{"formula": "amorphous SiO2 with a surface OH density of 4.1 nm⁻²", "case": "Si atom (in C6H16NSi; bonded to 2 H and N, and to O of the surface) of reacted SiH3(NiPr2) (split into C6H16NSi (on O) and H (on Si)), coverage 0.69 per nm²", "xc": "PBEsol ΔSCF on r2SCAN+rVV10 geometries", "remark": "not checked against measurements; one small patch, and a learned potential made the glass; the surface is metastable, as it has a lower form; other products may be lower", "core-level Si 2p3/2 binding-energy shift (relative to Si bonded to 3 H and N in gaseous SiH3(NiPr2)) [eV]": 1.00}
{"formula": "amorphous In-Ga-Zn oxide (In:Ga:Zn = 3:1:1)", "case": "O atom (neighbours Zn at 1.96 Å (which has 4 O), Zn at 2.06 Å (4 O), In at 2.10 Å (6 O), In at 2.21 Å (7 O); H at 2.28 Å; 2.28 Å from the defect) at interstitial H (charge 0; as H on metal; nearest metals Zn at 1.7 Å, Zn at 2.0 Å, In at 2.9 Å, In at 3.0 Å and In at 3.2 Å)", "xc": "HSE06 on r2SCAN geometries", "remark": "a learned potential made the glass; the structure isn't a minimum in HSE06; this form is never the stable one in HSE06", "net s spin on the atom (in its PAW sphere) [electrons]": 0.004, "net p spin on the atom (in its PAW sphere) [electrons]": 0.069}
{"formula": "In-Ga-Zn oxide (amorphous, 5:1:3 metal atomic ratio)", "case": "Zn atom (bonded to 5 O at 1.98 to 2.30 Å), defect-free, quenched sample 2", "xc": "r2SCAN with semicore states", "remark": "such values missed their lab check; a learned potential made the glass", "quadrupole coupling C_Q of ⁶⁷Zn [MHz]": -8.5}
{"formula": "aqueous oxidation of the Si-Si bond of SiHF-Si on an edge of a ten-atom cage cut from silicon and capped with H, as on a (100) face (a cluster model of silicon) by peracetic acid", "case": "3 further explicit waters, etchant at 1 mol/L, multistep oxidation", "xc": "ωB97M-V/SMD//B3LYP-D4", "remark": "this method missed its lab check; a structure keeps a stray imaginary mode", "Gibbs energy barrier at 25 °C (largest rise from the reactants or any minimum reached first) [kJ/mol]": 66.3, "log10 of the Eyring rate per bond in s⁻¹ (25 °C, 1 mol/L of etchant)": 1.2, "log10 of the second-order Eyring rate constant per bond in L mol⁻¹ s⁻¹ (25 °C, dilute limit)": 1.2}
{"formula": "N_O in amorphous Ga-Zn oxide (Ga:Zn = 1:5)", "case": "at an O site originally bonded to Ga at 1.80 Å, Ga at 1.82 Å, Zn at 1.96 Å, Fermi level at the conduction band minimum, against ½N2 and ½O2", "xc": "r²SCAN", "remark": "a learned potential made the glass; not checked against measurements, and a related check on crystals missed; one site in one model; includes a lasting rearrangement of the glass; the holes would rather be in the valence band", "formation energy (charge +1) [eV]": 6.01}
{"formula": "bare (110) face of tungsten", "case": "diethyl disulfide adsorbed, 1.13 nm² cell", "xc": "transition-state theory on rev-vdW-DF2//r2SCAN+rVV10", "remark": "this method missed its lab check on desorption; a lower, reacted state exists", "Arrhenius activation energy of molecular desorption (250 °C) [eV]": 2.14, "log10 of the rate constant of molecular desorption in s⁻¹ (150 °C)": -7.8, "log10 of the rate constant of molecular desorption in s⁻¹ (250 °C)": -2.9, "log10 of the rate constant of molecular desorption in s⁻¹ (350 °C)": 0.4, "log10 of the rate constant of molecular desorption in s⁻¹ (450 °C)": 2.7}
{"formula": "Ga_Hf defect near the interface between amorphous HfO2 and the amorphous InGaZn4O7 beneath it", "case": "3.8 Å into the amorphous HfO2 from interface 1, at a site bonded to 7 O", "xc": "TASK", "remark": "one site in one model; includes a wider rearrangement of the stack; its depth differs with its charge; the same calculation in HSE06 missed its lab check", "transition level above valence band of amorphous InGaZn4O7 (+1/-1) [eV]": 0.51}
{"formula": "amorphous gallium zinc oxide with an atomic Ga:Zn ratio of 1:2", "case": "Ga atom (bonded to 4 O; 3.61 Å from the defect) at interstitial H (charge -1; as a hydroxyl; nearest metals Zn at 2.5 Å, Zn at 2.7 Å, Zn at 2.8 Å, Ga at 2.9 Å and Ga at 3.0 Å)", "xc": "HSE06 on r2SCAN geometries", "remark": "such values missed their lab check; a learned potential made the glass; it may ionize in a larger cell; metals trap two of the electrons, and in HSE06 such forms are almost never as stable as charge +1", "quadrupole coupling C_Q of ⁷¹Ga [MHz]": 32.2}
{"formula": "Ru2 Si1", "sg": "Pnma, no. 62", "case": "C interstitial defect", "xc": "RPBE + defect scattering theory", "remark": "not checked against measurements", "residual resistivity in the dilute limit (averaged over directions) [μΩ cm per at.%]": 22.7}
{"formula": "diamond cubic silicon", "sg": "Fd-3m, no. 227", "case": "C interstitial defect adjacent to a N interstitial defect, charge 0, Cs symmetry, local vibrational mode: the highest of 6, shared by the defect's N and C", "xc": "r²SCAN", "isotope shift of the harmonic wavenumber (¹⁵N in place of ¹⁴N at the defect's N) [cm-1]": -7.0, "isotope shift of the harmonic wavenumber (¹³C in place of ¹²C at the defect's C) [cm-1]": -25.9, "isotope shift of the harmonic wavenumber (³⁰Si in place of ²⁸Si at a Si 1.79 Å from the defect's C) [cm-1]": -2.1}
{"formula": "reaction [NbOF(OH)3(H2O)]⁻(aq) ⇌ [NbOF(OH)4]²⁻(aq) + H⁺(aq)", "xc": "DLPNO-CCSD(T)/CBS//B3LYP-D4 plus ωB97M-V/SMD solvation with no outer waters and a literature proton hydration energy", "remark": "the same calculation in ωB97M-V/SMD missed its lab check; the method's mean absolute error on like measurements is 4.4 log units", "pKa at 25 °C": 16.0}
{"formula": "single-layer In2Se3 (α-In2Se3 prototype)", "case": "at +1% biaxial strain, in a form that is polar, but stacked as AbBaC, on the polar form's lattice", "xc": "r²SCAN", "remark": "not checked against measurements", "energy relative to the polar form [meV per 5-atom cell]": 5.21}
{"formula": "MoCl5 adsorbed on the clean NiAl(110) surface", "case": "coverage 1.08 per nm², intact", "xc": "vdW-DF2", "shortest bond from adsorbate Mo to surface Ni [Å]": 2.77}
{"formula": "gas-phase dissociative electron attachment e⁻ + Mo(NtBu)2Br → Mo(NtBu)Br + NtBu⁻", "xc": "PBE0-D3(BJ)//ωB97X-D3(BJ)", "remark": "not checked against measurements", "thermochemical threshold energy at 0 K [eV]": 4.09}
{"formula": "CaPdCd", "sg": "Pnma", "case": "r2SCAN structure, axes b < a < c", "xc": "r2SCAN + Boltzmann transport with a constant mean free path", "remark": "this method missed its lab check; a component's sign depends on the scattering that is assumed", "ordinary weak-field Hall coefficient at 295 K (negative if electron-like) (field along a) [×10⁻¹⁰ m³/C]": -0.490, "ordinary weak-field Hall coefficient at 295 K (negative if electron-like) (field along b) [×10⁻¹⁰ m³/C]": -2.85, "ordinary weak-field Hall coefficient at 295 K (negative if electron-like) (field along c) [×10⁻¹⁰ m³/C]": -1.61, "ordinary weak-field Hall coefficient at 295 K (negative if electron-like) (averaged over directions) [×10⁻¹⁰ m³/C]": -1.65}
{"formula": "amorphous indium zinc oxide with an atomic In:Zn ratio of 1:1", "case": "O atom (bonded to 1 In and 3 Zn; 3.94 Å from the defect) at interstitial H (charge +1; as a hydroxyl; nearest metals Zn at 2.4 Å, In at 2.5 Å, Zn at 2.6 Å, In at 2.6 Å and In at 2.7 Å)", "xc": "HSE06 on r2SCAN geometries", "remark": "such values missed their lab check; a learned potential made the glass", "quadrupole coupling C_Q of ¹⁷O [MHz]": -3.67}
{"formula": "β-Si3N4(0001) with 6.0 OH and 6.0 NH per nm², carrying the product of O-H* + Ru(tmm)(CO)3 → O-Ru(CO)3(tmm·H)*", "case": "reaction Ru(CO)3(tmm·H)* + H2 → RuH(CO)3* + tmm·H2, 1.50 nm² cell", "xc": "r2SCAN+rVV10", "remark": "not checked against measurements; the slab has a lower form", "activation barrier (from the adsorbed state) [eV]": 1.22, "transition-state energy (relative to the separated reactants) [eV]": 1.15, "reaction energy (from the separated reactants to the adsorbed products) [eV]": -0.80, "reaction energy (from the separated reactants to the separated products) [eV]": 0.59, "desorption energy of the gaseous product [eV]": 1.39}
{"formula": "substrate-free HfO2 film 2 cation layers thick, cut parallel to the (110) plane of the non-polar Pbcn crystal", "case": "indexed on a 4.9 × 5.7 × 5.2 Å cell, bare", "xc": "r2SCAN+rVV10", "remark": "not checked against measurements", "mean cation Bader charge in cation layer 1 (counted from the surface, mean of both faces) [e]": 2.60}
{"formula": "gaseous TiMe2", "case": "name: dimethyltitanium", "xc": "ωB97X-D3(BJ)", "Hirshfeld charge on the Ti atom [e]": 0.48, "Hirshfeld charge on each methyl ligand [e]": -0.24, "Hirshfeld spin population on the Ti atom": 1.97, "Hirshfeld spin population on each methyl ligand": 0.02}
{"formula": "step *Ru(acac)3 → *Ru(CH3C(O)CHC(CH2)O)(acac)2 + *H on the (10-15) facet of ruthenium", "case": "acac: acetylacetonate", "xc": "rev-vdW-DF2", "remark": "this method puts whole depositions too far uphill", "reaction energy (each species adsorbed separately) [eV]": -0.81}
{"formula": "beta-gallium oxide", "case": "O interstitial, charge +1, spin 1/2, about C1 symmetry, nucleus: O with 3 Ga at 1.84 to 1.96 Å, 2.44 Å from the atom with the most spin", "xc": "HSE06", "principal ¹⁷O hyperfine value (smallest in size) [MHz]": -0.10, "principal ¹⁷O hyperfine value (middle in size) [MHz]": -0.23, "principal ¹⁷O hyperfine value (largest in size) [MHz]": -7.52, "core-polarization part of the isotropic ¹⁷O hyperfine coupling [MHz]": 1.65}
{"formula": "the reaction AlH3(N(CH3)3)* → AlH2(N(CH3)3)* + H* on Mo(110)", "xc": "RPBE//rev-vdW-DF2", "remark": "it probably has a faster way to split", "activation barrier from the adsorbed reactant [eV]": 0.08, "energy of the transition state relative to the gas-phase reactant [eV]": -2.51}
{"formula": "amorphous InGaZnO4 with 6.9 OH per nm²", "case": "etch step *In + *OH + HBr(g) → *In-Br + H2O(g) (HBr turning OH into H2O, with its Br going to In), 1.16 nm² cell", "xc": "RPBE//r2SCAN+rVV10", "remark": "not checked against measurements; one patch of a glass that a learned potential made; the surface is metastable, as it has a lower form", "adsorption energy before reaction (negative if bound) [eV]": 0.03, "reaction energy (from the separated reactants to the separated products) [eV]": -1.04, "reaction energy (from the separated reactants to the adsorbed products, before desorption) [eV]": -1.14, "desorption energy of the gaseous product [eV]": 0.09}
{"formula": "iridium (Ir)", "sg": "Fm-3m, no. 225", "case": "O trapped at a vacancy, vacancies in equilibrium, under 1 bar of O2, if no compound forms", "xc": "r²SCAN", "remark": "not checked against measurements", "log10 of the solubility in O atoms per host atom (100 °C)": -29.4, "log10 of the solubility in O atoms per host atom (400 °C)": -18.1, "log10 of the solubility in O atoms per host atom (800 °C)": -12.7}